First-principles data

With one-shot HSE06 on r2SCAN+rVV10 orbitals and geometries, we obtain for a free-standing (010) film of 6 cation layers cut from polar orthorhombic (Pca21) HfO2 (polar axis c, with 2 HCl taken up on each face per 26 Å² cell) (remark: not checked against measurements; sensitive to the arrangement of H; the k-mesh can miss a band edge) an electron affinity E_vac − E_C (bulk E_C, avg. of both faces) of 3.24 eV.
Calculations on a free-standing (111) film of 2 cation layers cut from polar orthorhombic (Pca21) Hf0.5Zr0.5O2 (polar axis c, Hf and Zr in alternate planes, with 4 H2O taken up on each face and 1 × (H⁺ taken off on the positive face and H⁺ added on the negative face) per 45 Å² cell) with one-shot HSE06 on r2SCAN+rVV10 orbitals and geometries (remark: not checked against measurements; the lowest empty level may be a vacuum state; some molecules are loosely bound and turn easily; sensitive to the arrangement of H; the k-mesh can miss a band edge) yield a depth of the conduction band minimum below the vacuum level of the positive polar face of 1.51 eV, a P− surface electron affinity of 0.48 eV and a calculated band gap E_g (counting any surface states) of 5.49 eV.
With one-shot HSE06 on r2SCAN+rVV10 orbitals and geometries, we obtain for a freestanding ZrO2 membrane with (100) faces and 6 cation layers, derived from the polar oIII polymorph (Pca2_1) (clean slab at -1.5% equibiaxial strain, polar axis along [001]) (remark: not checked against measurements; the k-mesh can miss a band edge) an electron affinity E_vac − E_C (bulk E_C, avg. of both faces) of 3.04 eV.
With one-shot HSE06 on r2SCAN+rVV10 orbitals and geometries, we obtain for a freestanding anatase (I41/amd) TiO2 (001) slab with 6 cation layers (no adsorbates) (remark: not checked against measurements; one-shot gaps come out too wide in this compound; the k-mesh can miss a band edge) an electron affinity E_vac − E_C (bulk E_C, avg. of both faces) of 3.86 eV.